{"compound": "Au2GeSe3", "space_group": "Cmc21", "method": "M06-SX", "calculated electronic band gap [eV]": 1.71}
{"compound": "Nb2W2CN2", "space_group": "P1", "method": "HSEsol", "DOS within ~0.4 eV of E_F [states/eV per atom]": 0.237}